First-principles data

We ran TASK on r2SCAN geometries on heavily fluorine-doped ZnO (P63mc, 2.78% of the oxygen replaced, 1.2×10²¹ dopant atoms/cm³) (periodic dopants in the neutral charge state, lattice vectors of the r2SCAN-relaxed undoped host, spin-orbit effects omitted) (remark: the same calculation in HSE06 missed its lab check) and found that its rigid-band blue shift of the absorption edge of the undoped host at the same electron density is 1.281 eV, its Drude effective mass of the dopant-free host with as many conduction electrons, modelled with rigid bands is 0.460 m_e and its unscreened plasmon energy of the undoped host at matched electron density in the rigid-band approximation (RBA) is 1.88 eV.
We ran LAK on r2SCAN geometries on Mg-substituted InP (F-43m, 3.7% Mg occupancy on the In site, 7.3×10²⁰ cm⁻³) (periodic dopant array, charge state q = 0, cell fixed to the undoped r2SCAN+rVV10 lattice, no SOC) (remark: the same calculation in HSE06 missed its lab check) and found that its rigid-band blue shift of the absorption edge of the undoped host at the same hole density is 0.347 eV, its optical effective mass of the undoped host at the same hole concentration in the rigid-band approximation is 0.555 m_e and its unscreened plasmon energy of the undoped host at matched hole density in the rigid-band approximation (RBA) is 1.34 eV.